DFT results

With DFT (PBE), we obtain for rhombohedral ZnMg6S7 (space group No. 166) a CBM effective mass of 0.41 m₀. Calculations on cubic PdKCsF6 (space group No. 216) with DFT (PBEsol) yield a CBM effective mass of 2.67 m₀. With DFT (PBE), we obtain for orthorhombic Cu3AgO2 (space group No. 64) a CBM effective mass of 1.46 m₀. With AM05, we obtain for monoclinic AlB3N4 (space group No. 12) (+1% equibiaxial strain in (001)) a CBM effective mass of 0.80 m₀. With rev-vdW-DF2, we obtain for orthorhombic SiCN2H5BrCl2 (space group No. 25) (under 0.5 GPa) a CBM effective mass of 0.31 m₀. With DFT (PBEsol), we obtain for a 2D form of indium monosulfide (InS) (+1.2% uniaxial strain along the shortest lattice vector) a CBM effective mass of 0.23 m₀. With r²SCAN+D3(BJ), we obtain for Hf3SSe5 (space group R3) (-0.5% biaxial strain in the (0001) plane) a CBM effective mass of 0.49 m₀. Calculations on rhombohedral ordered Hf0.5Zr0.5O2 (space group No. 166) with DFT (PBEsol) yield a CBM effective mass of 0.83 m₀. Calculations on β-tridymite silica (-1.2% uniaxial strain parallel to [11-20]) with DFT (PBEsol) yield a CBM effective mass of 0.58 m₀. Experiment gives SiO2 (amorphous) an electron mass of 0.5 m_e (film, tunnelling effective mass, thermally grown thin oxide, Fowler-Nordheim tunnelling). Calculations on tetragonal ordered Ba0.5Sr0.5O2 (space group No. 97) with r2SCAN meta-GGA yield a CBM effective mass of 0.61 m₀. With DFT (PBEsol), we obtain for rhombohedral ordered Ga0.5Al1.5O3 (space group No. 146) (shear strain of +1.8% between the [11-20] and [0001] directions) a CBM effective mass of 0.38 m₀. With DFT-LDA, we obtain for orthorhombic MnCd3Te4 (space group No. 25) (+4.5% equibiaxial strain in (001)) a CBM effective mass of 0.09 m₀. With GLLB-SC, we obtain for BaCaTi2O6 (space group P4/mmm) (+4.5% biaxial strain in the (110) plane, other dimensions held) a CBM effective mass of 0.84 m₀. Calculations on MgSiF6 (space group P4/mmm) with DFT (PBEsol) yield a CBM effective mass of 0.75 m₀. Calculations on orthorhombic sodium metathioborate (NaBS2) (space group No. 26) with rev-vdW-DF2 yield a CBM effective mass of 0.92 m₀. With DFT (PBEsol), we obtain for Hf2ZrTiO8 (space group P2/m) (remark: doubtful) a CBM effective mass of 1.49 m₀.